Relaxed structures from a DFT study of interstitial Li at the As core of the 30° Shockley partial in BAs (F-43m)

They can include metastable forms and reference structures, such as a clean host or a free molecule. Learned potentials proposed many of the starting structures, and made any amorphous part.

The defect in the dipole's cell (As288B288Li, net moment 1 μB), relaxed in r2SCAN:
577
Lattice="18.0959 -16.6167 0.8433 17.1672 16.6167 -0.6945 0 0 13.5337" pbc="T T T"
As 10.554 7.951 -0.266
B 12.53 8.636 -0.168
B 24.259 8.638 -0.212
B 14.58 3.106 -0.055
As 14.529 5.178 -0.112
As 20.4 5.178 -0.092
B 16.485 5.866 -0.09
B 22.338 5.876 -0.137
As 16.466 7.938 -0.104
As 22.319 7.937 -0.147
B 18.422 8.625 -0.1
As 12.546 10.72 -0.147
As 18.426 10.696 -0.077
B 14.523 11.398 -0.085
B 20.379 11.383 -0.097
As 18.512 2.414 -0.019
B 20.446 3.11 -0.046
As 14.57 13.473 -0.017
As 20.403 13.455 -0.043
B 16.544 14.167 0.008
As 10.891 -0.386 0.142
As 16.669 -0.352 0.089
B 12.793 0.331 0.08
B 18.597 0.342 0.068
B 22.655 -2.406 0.224
B 10.935 -2.47 0.252
As 24.71 -5.851 0.38
B 9.053 -5.302 0.397
As 9.048 -3.279 0.384
As 26.687 -3.016 0.422
As 7.091 -5.936 0.497
B 26.683 -5.129 0.472
B 5.18 -2.476 0.605
As 5.232 -0.374 0.728
B 28.708 -2.374 0.775
B 3.343 0.35 0.819
As 34.765 -0.355 0.972
B 32.852 0.353 1.019
As 3.537 2.433 1.001
B 5.538 3.117 1.054
As 28.853 -0.295 1.156
As 5.591 5.196 1.152
B 29.114 3.184 1.296
As 29.139 5.232 1.324
B 7.579 5.857 1.317
B 25.252 5.912 1.443
B 9.567 8.662 1.391
As 9.645 2.366 1.49
As 27.18 2.522 1.487
As 11.565 5.17 1.496
As 23.322 5.194 1.541
As 13.518 7.945 1.541
As 25.24 7.96 1.45
As 21.436 2.421 1.646
B 11.61 3.09 1.567
B 23.36 3.128 1.583
As 17.472 5.175 1.611
B 13.531 5.866 1.559
B 19.419 5.865 1.6
As 19.397 7.932 1.588
B 15.484 8.63 1.584
B 21.343 8.62 1.557
As 15.495 10.706 1.608
As 21.341 10.681 1.576
B 17.459 11.393 1.626
As 8.057 -0.604 1.695
B 21.533 0.35 1.729
As 15.58 2.412 1.661
B 17.523 3.105 1.66
As 17.498 13.467 1.687
B 19.457 14.162 1.677
B 17.747 -13.472 1.845
As 13.755 -0.361 1.799
As 19.602 -0.348 1.762
As 25.397 -0.294 1.753
B 9.873 0.3 1.804
B 15.684 0.341 1.769
As 15.789 -14.173 1.854
As 17.795 -11.401 1.906
B 19.757 -10.71 1.924
As 19.777 -8.635 1.949
B 15.865 -7.944 1.946
As 15.851 -5.877 1.934
B 17.797 -5.184 1.923
As 11.913 -3.143 1.946
As 17.753 -3.113 1.874
B 13.839 -2.433 1.885
B 19.697 -2.42 1.871
B 13.914 -10.698 1.958
As 13.92 -8.636 1.976
B 21.742 -7.947 1.992
As 21.737 -5.869 1.974
B 11.946 -5.211 1.989
B 23.7 -5.171 2.036
As 23.667 -3.092 1.966
B 25.62 -2.357 2.022
As 25.694 -8.658 2.139
B 10.025 -7.983 2.075
As 10.017 -5.935 2.081
B 8.065 -2.586 2.078
As 27.678 -5.853 2.208
B 6.117 -5.257 2.215
B 27.167 0.57 2.174
As 6.126 -3.206 2.251
B 29.665 -5.192 2.377
B 6.322 0.304 2.413
As 29.705 -3.112 2.451
B 31.709 -2.44 2.527
As 2.381 -0.36 2.498
B 0.463 0.35 2.547
As 31.901 -0.355 2.696
B 30.025 0.349 2.777
As 6.515 2.415 2.757
As 30.08 2.452 2.928
B 28.169 5.922 3.036
B 8.579 3.055 3.087
B 26.208 3.287 3.139
As 8.577 5.153 3.061
As 26.207 5.29 3.132
As 10.555 7.955 3.119
B 10.559 5.856 3.153
B 22.344 5.874 3.245
As 22.322 7.936 3.236
B 12.53 8.639 3.218
B 24.267 8.627 3.172
As 12.544 10.725 3.24
As 12.63 2.402 3.304
As 24.326 2.458 3.279
B 14.581 3.105 3.329
B 20.452 3.108 3.336
As 14.529 5.178 3.271
As 20.404 5.177 3.29
B 16.485 5.866 3.293
As 16.466 7.938 3.279
B 18.422 8.626 3.283
As 18.429 10.698 3.306
B 14.521 11.4 3.303
B 20.383 11.385 3.286
As 20.415 13.458 3.34
B 18.615 0.343 3.447
B 24.361 0.368 3.391
As 18.517 2.414 3.363
As 14.565 13.476 3.374
B 16.539 14.168 3.397
As 18.699 -14.176 3.524
B 20.675 -13.476 3.548
As 10.833 -0.394 3.546
As 16.682 -0.351 3.468
As 22.477 -0.336 3.46
B 12.757 0.334 3.477
B 14.847 -13.464 3.574
As 14.879 -11.396 3.629
As 20.73 -11.403 3.616
B 16.829 -10.706 3.609
As 16.842 -8.635 3.633
B 18.795 -7.945 3.637
As 18.784 -5.874 3.624
B 14.869 -5.189 3.626
B 20.738 -5.184 3.646
As 14.827 -3.121 3.579
As 20.695 -3.112 3.589
B 10.924 -2.464 3.642
B 16.763 -2.423 3.553
B 22.641 -2.406 3.611
B 22.706 -10.722 3.678
As 11.004 -8.651 3.745
As 22.731 -8.637 3.7
B 12.944 -7.95 3.68
As 12.93 -5.888 3.67
Li 8.219 0.757 3.713
B 24.706 -7.95 3.797
As 24.712 -5.853 3.763
B 9.035 -5.247 3.789
As 9.015 -3.187 3.784
As 26.702 -3.031 3.799
As 7.092 -5.934 3.882
B 26.689 -5.137 3.852
B 5.203 -2.478 3.989
B 27.228 0.565 3.998
B 28.735 -2.391 4.136
As 5.313 -0.39 4.111
B 3.394 0.344 4.187
As 34.748 -0.355 4.38
As 28.985 -0.319 4.416
B 32.826 0.351 4.431
As 3.548 2.43 4.385
B 5.545 3.116 4.465
As 5.593 5.195 4.538
B 29.133 3.192 4.645
As 27.213 2.514 4.717
As 29.145 5.236 4.695
B 7.58 5.858 4.707
B 9.566 8.664 4.777
As 9.668 2.394 4.933
As 11.568 5.176 4.884
As 23.32 5.196 4.934
B 13.534 5.868 4.944
B 25.25 5.915 4.856
As 13.52 7.946 4.924
As 25.24 7.962 4.854
B 21.343 8.62 4.94
As 25.524 -0.279 5.013
As 15.582 2.413 5.044
As 21.431 2.422 5.039
B 11.633 3.096 4.956
B 17.525 3.106 5.042
B 23.355 3.13 4.974
As 17.473 5.176 4.993
B 19.419 5.865 4.982
As 19.397 7.932 4.97
B 15.486 8.63 4.967
As 15.498 10.704 4.991
As 21.341 10.682 4.961
B 17.462 11.392 5.008
B 15.69 0.342 5.142
B 21.514 0.349 5.138
As 17.503 13.466 5.067
B 19.462 14.162 5.057
As 15.783 -14.173 5.245
B 17.744 -13.473 5.234
As 13.766 -0.361 5.172
As 19.591 -0.349 5.164
As 17.794 -11.401 5.292
B 13.917 -10.695 5.337
B 19.757 -10.709 5.309
As 19.778 -8.634 5.333
B 15.866 -7.943 5.329
As 15.851 -5.876 5.318
B 17.796 -5.184 5.307
As 11.916 -3.144 5.327
As 17.751 -3.114 5.259
As 23.68 -3.08 5.344
B 13.841 -2.433 5.264
B 19.694 -2.42 5.257
B 9.826 0.299 5.258
As 13.921 -8.634 5.359
B 21.744 -7.945 5.376
As 21.74 -5.865 5.357
B 11.947 -5.212 5.369
B 23.706 -5.165 5.417
B 25.645 -2.344 5.385
As 25.694 -8.657 5.524
B 10.025 -7.983 5.453
As 10.018 -5.935 5.452
B 8.051 -2.567 5.533
As 27.675 -5.851 5.595
B 6.116 -5.257 5.601
As 6.121 -3.206 5.649
B 29.658 -5.186 5.766
As 29.693 -3.101 5.846
B 6.255 0.332 5.848
B 31.69 -2.433 5.918
As 8.058 -0.575 5.908
As 2.405 -0.36 5.867
B 0.49 0.35 5.918
As 31.804 -0.341 6.109
B 29.855 0.383 6.198
As 6.532 2.399 6.165
As 30.03 2.464 6.317
B 28.175 5.906 6.416
B 8.568 3.045 6.502
B 26.269 3.116 6.511
As 8.574 5.149 6.45
As 26.242 5.199 6.508
B 10.556 5.856 6.539
As 10.555 7.954 6.502
B 22.338 5.876 6.63
As 22.319 7.938 6.62
B 12.531 8.638 6.6
B 24.259 8.639 6.556
As 12.547 10.721 6.62
B 24.512 0.381 6.739
As 12.64 2.403 6.696
As 18.512 2.414 6.748
As 24.348 2.44 6.654
B 14.586 3.107 6.714
B 20.446 3.11 6.721
As 14.531 5.18 6.656
As 20.4 5.178 6.675
B 16.487 5.867 6.677
As 16.467 7.939 6.664
B 18.422 8.626 6.668
As 18.427 10.697 6.691
B 14.524 11.399 6.682
B 20.38 11.384 6.671
As 14.57 13.474 6.75
As 20.406 13.457 6.726
As 22.559 -0.337 6.82
B 18.597 0.342 6.833
B 16.545 14.168 6.774
As 18.708 -14.176 6.905
B 20.681 -13.477 6.93
B 16.759 -2.423 6.937
As 10.899 -0.389 6.936
As 16.669 -0.352 6.854
B 12.798 0.331 6.852
B 14.824 -13.47 6.961
As 14.871 -11.399 7.013
As 20.733 -11.403 6.998
B 16.825 -10.708 6.993
As 16.84 -8.636 7.016
B 18.795 -7.945 7.02
As 18.786 -5.872 7.007
B 14.866 -5.191 7.009
B 20.742 -5.181 7.028
As 14.824 -3.122 6.964
As 20.701 -3.107 6.97
B 10.936 -2.473 7.025
B 22.655 -2.407 6.991
B 22.709 -10.722 7.064
As 11 -8.657 7.127
As 22.732 -8.638 7.084
B 12.942 -7.955 7.063
As 12.927 -5.891 7.054
As 24.71 -5.851 7.147
B 24.705 -7.949 7.181
B 9.052 -5.297 7.172
B 26.683 -5.129 7.239
As 9.046 -3.272 7.169
As 26.687 -3.016 7.189
As 7.091 -5.934 7.267
B 5.183 -2.47 7.376
B 28.708 -2.374 7.541
As 5.242 -0.369 7.514
B 3.349 0.35 7.591
As 34.766 -0.355 7.738
B 32.852 0.353 7.785
As 3.544 2.434 7.773
As 28.853 -0.295 7.922
B 5.55 3.113 7.854
As 5.594 5.193 7.925
B 29.114 3.184 8.062
As 29.139 5.231 8.089
B 7.579 5.862 8.091
B 25.252 5.911 8.21
As 25.241 7.958 8.217
B 9.567 8.664 8.159
As 9.647 2.365 8.278
As 27.18 2.522 8.254
B 11.61 3.092 8.336
B 23.36 3.127 8.35
As 11.566 5.172 8.266
As 23.322 5.193 8.308
B 13.532 5.868 8.327
As 13.518 7.946 8.309
B 21.344 8.621 8.325
As 21.342 10.683 8.344
As 15.582 2.412 8.431
As 21.436 2.421 8.413
B 17.524 3.105 8.428
As 17.473 5.175 8.378
B 19.419 5.865 8.367
As 19.398 7.933 8.355
B 15.484 8.631 8.351
As 15.495 10.706 8.375
B 17.458 11.394 8.392
B 19.454 14.163 8.443
As 19.602 -0.349 8.528
As 25.397 -0.294 8.52
B 15.688 0.341 8.535
B 21.533 0.35 8.496
As 17.497 13.468 8.453
As 15.789 -14.172 8.621
B 17.746 -13.472 8.612
As 17.753 -3.114 8.64
B 19.697 -2.42 8.637
As 13.763 -0.361 8.569
B 9.888 0.314 8.595
As 17.795 -11.401 8.673
B 13.914 -10.698 8.724
B 19.757 -10.71 8.691
As 13.92 -8.637 8.743
As 19.777 -8.635 8.716
B 15.865 -7.944 8.712
As 15.851 -5.877 8.701
As 21.737 -5.869 8.741
B 17.797 -5.184 8.689
As 11.917 -3.145 8.716
As 23.667 -3.091 8.733
B 13.842 -2.434 8.652
As 8.082 -0.565 8.712
B 10.027 -7.988 8.841
B 21.742 -7.947 8.76
As 10.02 -5.942 8.848
B 11.948 -5.213 8.756
B 23.699 -5.171 8.803
B 25.62 -2.357 8.789
As 25.694 -8.656 8.908
B 8.066 -2.576 8.869
B 27.166 0.57 8.941
As 27.678 -5.853 8.976
B 6.118 -5.254 8.983
As 6.126 -3.201 9.024
B 29.665 -5.192 9.144
As 29.705 -3.112 9.218
B 6.321 0.322 9.211
B 31.709 -2.44 9.293
As 2.376 -0.359 9.264
B 0.459 0.35 9.313
As 31.901 -0.355 9.462
B 30.025 0.349 9.543
As 6.55 2.388 9.541
As 30.08 2.452 9.694
As 8.577 5.142 9.827
B 28.169 5.92 9.802
B 8.574 3.034 9.866
B 26.208 3.286 9.906
As 26.208 5.29 9.899
B 10.555 5.856 9.92
As 10.554 7.954 9.886
B 24.267 8.624 9.939
As 24.326 2.458 10.046
As 14.528 5.177 10.039
B 22.344 5.873 10.012
As 16.466 7.938 10.046
As 22.322 7.935 10.003
B 12.529 8.639 9.985
As 12.544 10.724 10.007
As 12.627 2.4 10.075
As 18.518 2.414 10.131
B 14.578 3.104 10.097
B 20.452 3.108 10.104
As 20.404 5.176 10.057
B 16.484 5.866 10.06
B 18.421 8.626 10.05
As 18.428 10.697 10.073
B 14.52 11.4 10.07
B 20.381 11.385 10.053
As 14.564 13.476 10.14
As 20.411 13.458 10.106
As 16.685 -0.351 10.236
As 22.477 -0.336 10.226
B 12.766 0.33 10.245
B 18.617 0.343 10.214
B 24.361 0.368 10.158
B 16.538 14.168 10.164
As 18.698 -14.176 10.29
B 14.846 -13.464 10.341
B 20.675 -13.476 10.315
As 14.83 -3.122 10.347
B 16.764 -2.423 10.32
As 10.845 -0.388 10.315
As 14.879 -11.396 10.395
As 20.73 -11.403 10.383
B 16.829 -10.705 10.376
B 22.707 -10.721 10.446
As 16.841 -8.635 10.399
B 12.945 -7.952 10.447
B 18.795 -7.945 10.404
As 12.932 -5.89 10.437
As 18.783 -5.873 10.391
B 14.87 -5.19 10.393
B 20.738 -5.184 10.413
As 20.694 -3.112 10.356
B 10.929 -2.462 10.408
B 22.641 -2.406 10.378
As 11.006 -8.654 10.511
As 22.731 -8.637 10.467
As 24.712 -5.852 10.53
As 9.026 -3.212 10.55
B 24.705 -7.949 10.565
As 7.093 -5.937 10.649
B 9.041 -5.264 10.555
B 26.688 -5.136 10.619
As 26.702 -3.031 10.566
B 5.194 -2.473 10.756
B 27.228 0.565 10.765
B 28.735 -2.391 10.903
As 5.293 -0.381 10.873
B 3.38 0.345 10.954
As 34.745 -0.355 11.146
As 3.55 2.43 11.149
As 28.985 -0.318 11.183
B 32.824 0.352 11.197
B 5.551 3.109 11.221
As 5.595 5.19 11.302
B 29.133 3.192 11.412
As 27.213 2.514 11.484
As 29.145 5.236 11.463
B 7.58 5.857 11.469
B 9.565 8.664 11.543
As 9.629 2.359 11.65
As 11.562 5.167 11.648
B 25.251 5.914 11.623
As 25.24 7.96 11.621
B 11.599 3.085 11.718
B 23.355 3.129 11.741
As 23.32 5.195 11.7
B 13.529 5.864 11.71
B 19.419 5.865 11.749
As 13.517 7.943 11.691
As 19.397 7.932 11.737
B 15.484 8.628 11.734
B 21.343 8.619 11.707
As 21.34 10.68 11.727
As 25.524 -0.279 11.78
As 15.582 2.412 11.811
As 21.432 2.421 11.806
B 17.524 3.105 11.809
As 17.473 5.175 11.76
As 15.496 10.703 11.758
B 17.46 11.391 11.775
As 17.5 13.465 11.834
B 19.458 14.161 11.823
As 13.771 -0.361 11.939
As 19.591 -0.349 11.932
B 15.693 0.341 11.911
B 21.514 0.349 11.905
As 15.782 -14.173 12.012
B 17.742 -13.472 12
As 17.752 -3.114 12.026
B 13.844 -2.434 12.031
B 19.694 -2.42 12.025
B 9.82 0.307 11.979
As 17.793 -11.4 12.058
B 13.917 -10.695 12.104
B 19.756 -10.708 12.075
As 13.921 -8.635 12.126
As 19.777 -8.633 12.1
B 15.866 -7.943 12.096
B 21.743 -7.944 12.142
As 15.851 -5.876 12.086
As 21.74 -5.865 12.124
B 11.949 -5.214 12.136
B 17.796 -5.184 12.074
As 11.919 -3.145 12.091
As 23.68 -3.08 12.111
B 10.027 -7.989 12.22
As 10.022 -5.945 12.218
B 23.706 -5.164 12.184
B 25.645 -2.344 12.152
As 25.694 -8.659 12.29
B 8.05 -2.577 12.278
As 27.674 -5.851 12.362
B 6.114 -5.259 12.366
As 6.117 -3.209 12.409
B 29.658 -5.186 12.533
As 8.046 -0.565 12.465
As 29.693 -3.101 12.613
As 2.396 -0.361 12.632
B 6.244 0.33 12.596
B 31.69 -2.433 12.685
B 0.484 0.35 12.686
As 31.804 -0.341 12.877
As 6.532 2.391 12.917
B 29.855 0.383 12.965
As 30.03 2.464 13.085
B 8.565 3.034 13.24
As 8.574 5.141 13.208
B 28.176 5.906 13.185
B 26.269 3.116 13.278
As 26.242 5.199 13.276
B 10.553 5.853 13.302
As 24.348 2.44 13.421
B 24.512 0.381 13.507
As 12.631 2.402 13.453
As 22.559 -0.337 13.587
As 18.706 -14.176 13.67
B 14.824 -13.47 13.728
B 20.678 -13.476 13.691
As 14.824 -3.121 13.731
As 20.701 -3.107 13.737
B 16.759 -2.423 13.705
As 14.871 -11.399 13.78
As 20.732 -11.403 13.763
B 16.824 -10.708 13.76
B 22.708 -10.722 13.825
As 16.84 -8.636 13.783
As 22.731 -8.637 13.849
B 12.942 -7.954 13.831
B 18.795 -7.945 13.787
As 12.927 -5.891 13.822
As 18.786 -5.872 13.774
B 14.866 -5.19 13.777
B 20.742 -5.181 13.795
As 11.001 -8.657 13.896
B 24.705 -7.949 13.946
